With HSE06 with spin–orbit coupling, we obtain for p-type transport in triclinic Ba3Sb2O6 (space group No. 2) (remark: The holes are so heavy that they may hop rather than move in bands, which the calculation assumes) a thermopower at 600 K for a doping level of 1e+18 cm⁻³ of 686 uV/K, a thermopower at 600 K for a doping level of 1e+19 cm⁻³ of 488 uV/K, a thermopower at 600 K for a doping level of 1e+20 cm⁻³ of 288 uV/K and a thermopower at 600 K for a doping level of 1e+21 cm⁻³ of 71 uV/K.

Calculations on p-type transport in hexagonal YbCdSn (space group No. 189) with r2SCAN with spin–orbit coupling (remark: The undoped crystal's own electrons and holes change the coefficient by 10 μV/K or more up to 10²¹ per cm³ at 300 K, up to 10²¹ at 600 K and up to 10²¹ at 900 K, and the second set's often at heavier doping and lower temperature too. Those values, of which some even have their sign reversed, hang on the overlap, and on giving electrons and holes the same relaxation time. r2SCAN can close a real gap) yield a thermopower at 600 K for a doping level of 1e+18 cm⁻³ of -127 uV/K, a thermopower at 600 K for a doping level of 1e+19 cm⁻³ of -127 uV/K, a thermopower at 600 K for a doping level of 1e+20 cm⁻³ of -129 uV/K and a thermopower at 600 K for a doping level of 1e+21 cm⁻³ of -144 uV/K.

Calculations on holes in Li3DySb2 (space group P-3m1) with r2SCAN with spin–orbit coupling (remark: The undoped crystal's own electrons and holes change the coefficient by 10 μV/K or more up to 10¹⁹ per cm³ at 300 K, up to 10²⁰ at 600 K and up to 10²⁰ at 900 K, and the second set's often at heavier doping and lower temperature too. Those values, of which some even have their sign reversed, hang on the overlap, and on giving electrons and holes the same relaxation time. r2SCAN can close a real gap. In the DFT code and without spin-orbit coupling, HSE06 gives these bands a gap of 0.12 eV) yield a thermopower at 600 K for a doping level of 1e+18 cm⁻³ of -33 uV/K, a thermopower at 600 K for a doping level of 1e+19 cm⁻³ of -19 uV/K and a thermopower at 600 K for a doping level of 1e+20 cm⁻³ of 69 uV/K.

With HSE06 with spin–orbit coupling, we obtain for electrons in MgZnTe2 (space group Pmn21) a thermopower at 600 K for a doping level of 1e+18 cm⁻³ of -349 uV/K, a thermopower at 600 K for a doping level of 1e+19 cm⁻³ of -167 uV/K and a thermopower at 600 K for a doping level of 1e+20 cm⁻³ of -84 uV/K.

With HSE06 with spin–orbit coupling, we obtain for n-type carriers in tetragonal SrCa2F6 (space group No. 139) a thermopower at 600 K for a doping level of 1e+18 cm⁻³ of -512 uV/K, a thermopower at 600 K for a doping level of 1e+19 cm⁻³ of -316 uV/K and a thermopower at 600 K for a doping level of 1e+20 cm⁻³ of -138 uV/K.

With HSE06 with spin–orbit coupling, we obtain for n-type carriers in monoclinic Sr2GeO4 (space group No. 14) a thermopower at 600 K for a doping level of 1e+18 cm⁻³ of -464 uV/K, a thermopower at 600 K for a doping level of 1e+19 cm⁻³ of -270 uV/K and a thermopower at 600 K for a doping level of 1e+20 cm⁻³ of -104 uV/K.

Calculations on n-type carriers in rhombohedral ordered CdSe0.2S0.8 (space group No. 160) with r2SCAN with spin–orbit coupling yield a thermopower at 600 K for a doping level of 1e+18 cm⁻³ of -341 uV/K, a thermopower at 600 K for a doping level of 1e+19 cm⁻³ of -160 uV/K and a thermopower at 600 K for a doping level of 1e+20 cm⁻³ of -51 uV/K.

With HSE06 with spin–orbit coupling, we obtain for n-type carriers in monoclinic SrPt4P6 (space group No. 15) a thermopower at 600 K for a doping level of 1e+18 cm⁻³ of -510 uV/K, a thermopower at 600 K for a doping level of 1e+19 cm⁻³ of -315 uV/K, a thermopower at 600 K for a doping level of 1e+20 cm⁻³ of -143 uV/K and a thermopower at 600 K for a doping level of 1e+21 cm⁻³ of -53 uV/K.

With DFT-HSE06, we obtain for p-type transport in NaCl-type DyP a thermopower at 600 K for a doping level of 1e+18 cm⁻³ of -10 uV/K, a thermopower at 600 K for a doping level of 1e+19 cm⁻³ of -10 uV/K, a thermopower at 600 K for a doping level of 1e+20 cm⁻³ of -6 uV/K and a thermopower at 600 K for a doping level of 1e+21 cm⁻³ of 29 uV/K.

With HSE06 with spin–orbit coupling, we obtain for p-type transport in monoclinic Y2Ag2TeSe3 (space group No. 8) a thermopower at 600 K for a doping level of 1e+18 cm⁻³ of 478 uV/K, a thermopower at 600 K for a doping level of 1e+19 cm⁻³ of 284 uV/K, a thermopower at 600 K for a doping level of 1e+20 cm⁻³ of 121 uV/K and a thermopower at 600 K for a doping level of 1e+21 cm⁻³ of 69 uV/K.

With r2SCAN with spin–orbit coupling, we obtain for p-type transport in alpha-BaCaAlF7 (remark: The holes are so heavy that they may hop rather than move in bands, which the calculation assumes) a thermopower at 600 K for a doping level of 1e+18 cm⁻³ of 776 uV/K, a thermopower at 600 K for a doping level of 1e+19 cm⁻³ of 578 uV/K, a thermopower at 600 K for a doping level of 1e+20 cm⁻³ of 379 uV/K and a thermopower at 600 K for a doping level of 1e+21 cm⁻³ of 175 uV/K.

With r2SCAN with spin–orbit coupling, we obtain for holes in MgSO4 (space group Pnma) a thermopower at 600 K for a doping level of 1e+18 cm⁻³ of 768 uV/K, a thermopower at 600 K for a doping level of 1e+19 cm⁻³ of 570 uV/K, a thermopower at 600 K for a doping level of 1e+20 cm⁻³ of 372 uV/K and a thermopower at 600 K for a doping level of 1e+21 cm⁻³ of 176 uV/K.

With HSE06 with spin–orbit coupling, we obtain for p-type transport in wurtzite-derived Mg2PN3 a thermopower at 600 K for a doping level of 1e+18 cm⁻³ of 691 uV/K, a thermopower at 600 K for a doping level of 1e+19 cm⁻³ of 493 uV/K, a thermopower at 600 K for a doping level of 1e+20 cm⁻³ of 298 uV/K and a thermopower at 600 K for a doping level of 1e+21 cm⁻³ of 129 uV/K.

Calculations on n-type carriers in cubic Cs2NaBiCl6 (space group No. 225) with HSE06 with spin–orbit coupling yield a thermopower at 600 K for a doping level of 1e+18 cm⁻³ of -681 uV/K, a thermopower at 600 K for a doping level of 1e+19 cm⁻³ of -484 uV/K, a thermopower at 600 K for a doping level of 1e+20 cm⁻³ of -290 uV/K and a thermopower at 600 K for a doping level of 1e+21 cm⁻³ of -113 uV/K.

With r2SCAN with spin–orbit coupling, we obtain for holes in CsCl-type RbBr (space group Pm-3m) a thermopower at 600 K for a doping level of 1e+18 cm⁻³ of 844 uV/K, a thermopower at 600 K for a doping level of 1e+19 cm⁻³ of 646 uV/K, a thermopower at 600 K for a doping level of 1e+20 cm⁻³ of 448 uV/K and a thermopower at 600 K for a doping level of 1e+21 cm⁻³ of 254 uV/K.

Calculations on p-type transport in orthorhombic Zn2InTaN4 (space group No. 31) with HSE06 with spin–orbit coupling yield a thermopower at 600 K for a doping level of 1e+18 cm⁻³ of 645 uV/K, a thermopower at 600 K for a doping level of 1e+19 cm⁻³ of 448 uV/K, a thermopower at 600 K for a doping level of 1e+20 cm⁻³ of 260 uV/K and a thermopower at 600 K for a doping level of 1e+21 cm⁻³ of 122 uV/K.